DFT results

| compound | symmetry | functional | absolute value of the nuclear quadrupole coupling constant of zirconium [MHz] | highest Zr NQR frequency [MHz] | electric field gradient Vzz at P [×10²¹ V/m²] | P-site field-gradient asymmetry parameter |
|---|---|---|---|---|---|---|
| CaPZr | P4/nmm | r²SCAN | 7.14 | 2.14 | -0.16 | 0.00 |